First-principles data

| Compound | System | Method | Remark | Isotropic H-1 hyperfine coupling of the atom with the most spin (charge state 0) [MHz] |
|---|---|---|---|---|
| H interstitial defect near the Al₂O₃–GaN(0001) interface | in a-Al₂O₃, 0.6 Å from interface 1 with the Ga face (0001) of GaN, relaxed with 1 O bond(s) at charge +1 and 1 Al bond(s) at charge -1 | HSE06 hybrid DFT | one site in one model; this method missed its lab check | 1098.1 |
| interstitial H near the interface of nitrided SiO2 on 4H-SiC(11-20) | 3.8 Å into the 4H-SiC from interface 2, bonded to 1 C + 1 Si at charge +1, bonded to 3 Si at charge -1 | HSE06 hybrid DFT | one site in one model; this method missed its lab check | 1068.2 |
| interstitial H near the interface of SiO2 on Si(111) | 5.3 Å into the amorphous SiO2 from interface 2, bonded to 1 O at charge +1, bonded to 1 Si at charge -1 | HSE06 hybrid DFT | one site in one model; this method missed its lab check | 1464.3 |
| interstitial H near the interface of amorphous HfO2 on amorphous InGa3Zn2O8 | 6.0 Å into the amorphous HfO2 from interface 2, bonded to 1 O at charge +1, bonded to 2 Hf at charge -1 | HSE06 hybrid DFT | one site in one model; this method missed its lab check | 1053.9 |
| H interstitial at SiO₂/polar Al₀.₂₅Ga₀.₇₅N interfaces | 4.8 Å into the Al0.25Ga0.75N from interface 2, the N face, (000-1), of Al0.25Ga0.75N against SiO2, bonded to 1 N at charge +1, bonded to 2 Al + 1 Ga at charge -1 | HSE06 hybrid DFT | one site in one model; this method missed its lab check | 1164.3 |
| interstitial H near the a-Al₂O₃/a-InGa₃Zn₂O₈ interface | 5.5 Å inside a-InGa₃Zn₂O₈ from interface 2, coordinated by 1 O (q = +1) or 2 Ga (q = -1) | HSE06 hybrid DFT | one site in one model; this method missed its lab check | 1312.6 |
| interstitial H near the a-HfO₂/a-In₃GaZn₂O₈ interface | within amorphous HfO₂, 0.1 Å off interface 2, attached to 1 O in charge state q = +1, to 1 Hf and 1 In in charge state q = -1 | HSE06 hybrid DFT | one site in one model; this method missed its lab check | 1261.2 |